Calculations on the elementary step Ta(NH3)Cl5(ad) → TaCl5(ad) + NH3(ad) on ε-TaN(10-11) terminated by N atoms with RPBE//rev-vdW-DF2 (remark: this method puts whole depositions too far uphill) yield an energy change of the surface reaction, each species adsorbed on its own of -0.94 eV.